Calculated properties

zinc-blende BeTe, biaxially strained by +1.5% in the (111) plane | PBEsol | ΔE vs. the undeformed cell: 3.889 meV per atom | mean biaxial stress (tension positive): 2.040 GPa